Computed values

| Crystal | Symmetry | Theory | Result |
|---|---|---|---|
| KLiTe | P6_3/mmc, No. 194 | PBEsol | elastic constant C13 11.35 GPa; elastic constant C33 21.58 GPa; elastic constant C44 13.99 GPa; Poisson's ratio (Hill average) 0.211; longitudinal speed of sound in a polycrystal 3.474 km/s; transverse speed of sound in a polycrystal 2.103 km/s |
| AgNi2AlO4 | I-42m | PBEsol | volume 11.5 Å³/atom |